First-principles data

| Crystal | Symmetry | Case | Functional | Remark | Result |
|---|---|---|---|---|---|
| BaSb2F12 | No. 2 | interstitial F (F_{i}), at the defect's most favorable μ limit | r2SCAN+rVV10 with HSE06 band edges | - | formation energy (E_F = E_g/2) 1.77 eV |
| tetragonal MnCuAs(111) | - | As-terminated, with Mn beneath | r2SCAN | - | tensile surface stress τ averaged over in-plane directions 2.2 N/m |
| Ag3Sn(101) | No. 139 | Ag-terminated, with Ag and Sn beneath | r2SCAN | - | E_vac − E_F 4.05 eV |
| Ba2SrWO6 | No. 148 | F atom occupying an O lattice site (F_{O}) | r2SCAN with HSE06 band edges | further charges may be stable | trap level E_t − E_v (+1/0) 3.75 eV; donor ionization energy (+1/0) 0.68 eV |
| Na3InCl6(10-11) | No. 163 | Cl-terminated, with Na beneath, from the bulk band edges | HSE06 | - | IP 8.18 eV |
| ordered SrAu2Ge1.5Si0.5(112) | No. 115 | AuGe-terminated, with Sr2Au2GeSi beneath | r2SCAN | - | change in distance of the outermost Ge atoms from the slab midplane on relaxation 0.15 Å; change in distance of the outermost Au atoms from the slab midplane on relaxation -0.45 Å |
| chalcopyrite CuAlS2 | - | Al vacancy (V_{Al}) | HSE06 | further charges may be stable | acceptor ionization energy (0/-1) 0.65 eV; trap depth E_c − E_t (0/-1) 2.51 eV; trap level E_t − E_v (-1/-2) 1.23 eV; trap depth E_c − E_t (-1/-2) 1.92 eV; trap level E_t − E_v (-2/-3) 1.69 eV; trap depth E_c − E_t (-2/-3) 1.46 eV |
| Ca2Zr3O8 | No. 12 | Ca-on-Zr antisite defect (Ca_{Zr}), 2a position with (x, y, z) = (0, 0, 0) | r2SCAN with HSE06 band edges | further charges may be stable | number of unpaired electrons in the 0 charge state 0.00; number of unpaired electrons in the -1 charge state 1; number of unpaired electrons in the -2 charge state 0.00 |
| LiSr3IrO6(010) | No. 15 | terminated by 2 Sr, with 2 O beneath | r2SCAN | - | E − E_VBM of occupied surface states 0.11 eV; tensile surface stress τ averaged over in-plane directions 0.6 N/m |
| Ta2VTe6 | No. 12 | - | r2SCAN+rVV10 | - | exfoliation energy (E_exf) 21.4 meV/Å²; energy of exfoliation 86 meV/atom; exfoliation energy E_exf referenced to a more stable stacking sequence 22.4 meV/Å²; monolayer DOS at E_F 0.35 per eV per atom; single-layer work function Φ 4.85 eV |
| CaMgSi2O6 | No. 15 | Al atom occupying a Si lattice site (Al_{Si}) | r2SCAN with HSE06 band edges | - | number of unpaired electrons in the +1 charge state 0.00; number of unpaired electrons in the 0 charge state 1; number of unpaired electrons in the -1 charge state 0.00 |
| calcium ferrite-type SrSc2O4(101) | - | O-terminated, with ScO, half a plane of O and SrO beneath, from the bulk band edges | HSE06 | - | IP 7.34 eV |
| NbMnGe | P-62m | neutral Ge vacancy, site 1a at 0 0 0, Ge-rich | r2SCAN | - | formation energy 2.37 eV |
| bixbyite Sc2O3 | - | Mo_{i} diffusion, 2+ charge state, unpaired electrons: 2 | HSE06 | - | ΔE_m for 3D migration 2.59 eV |
| BaBiBS4 | No. 12 | S-on-B antisite defect (S_{B}), at the defect's most favorable μ limit | r2SCAN with HSE06 band edges | - | formation energy (E_F = E_g/2) 0.89 eV |
| SrNiP2O7 | No. 14 | neutral Ni vacancy (V_{Ni}), Ni-rich conditions | r2SCAN+U | - | formation energy 5.96 eV |
| β-Ga2O3 | No. 12 | In atom occupying a Ga lattice site neighboring a Zn atom occupying a Ga lattice site (In_{Ga}–Zn_{Ga}) | HSE06 | shallow levels aren't counted | most positive stable charge state 1 e; lowest stable net charge -1 e |
| PdAuZn2(100) | No. 123 | terminated by half a plane of Zn, with PdAu beneath | r2SCAN | - | tensile surface stress τ averaged over in-plane directions 1.3 N/m |
| BaIr2Si9 | C2/c | (001) surface, ending in Si over 2 Si | r2SCAN | - | calculated E_g,surf 0.25 eV |
| wurtzite GaN | P63mc | Li on Ga's site next to Sc on Ga's site | HSE06 | another spin is within 0.1 eV | net spin magnetic moment m_s at defect charge +1 3 μB; net spin magnetic moment m_s at defect charge 0 2 μB |
| TbAu2Si2(001) | No. 139 | terminated by half a plane of Au, with Si beneath | r2SCAN | - | change in distance of the outermost Au atoms from the slab midplane on relaxation -0.56 Å |
| Al3BC3 | P63cm | Al on B's site, site 4b at 1/3 2/3 0.26 | HSE06 | - | trap level E_t − E_v (0/-2) 2.03 eV; trap depth E_c − E_t (0/-2) 0.54 eV |
| α-Ge | - | As on a lattice site neighboring Sn on a lattice site (As_{Ge}–Sn_{Ge}) | r2SCAN | - | energy of the lowest-lying structure found with net charge +1 and pair distance 4.01 Å, referenced to the closest pair 0.12 eV; energy of the lowest-lying structure found with net charge +1 and pair distance 4.71 Å, referenced to the closest pair 0.13 eV; energy of the lowest-lying structure found with net charge +1 and pair distance 5.68 Å, referenced to the closest pair 0.12 eV |
| polar orthorhombic HfO2 | No. 29 | Mg atom occupying a Hf lattice site (Mg_{Hf}), at the defect's most favorable μ limit | r2SCAN with HSE06 band edges | further charges may be stable | formation energy (E_F = E_g/2) -0.39 eV |